According to HSE06, Al-site Os in w-AlN (total magnetization (μB): 1 for q = +2, 0 for q = +1) has a generalized coordinate change ΔQ, charge states +2/+1 of 1.57 amu^½ Å and a largest atom displacement on changing charge state, +2/+1 of 0.09 Å.
According to HISS, the complex formed by N-site As and a N vacancy defect in wurtzite GaN (#186) (net spin moment: 0 μB for charge +1, 1 μB for charge 0, metastable defect configuration for charge +1) has a generalized coordinate change ΔQ, charge states +1/0 of 3.19 amu^½ Å and a largest atom displacement on changing charge state, +1/0 of 0.21 Å.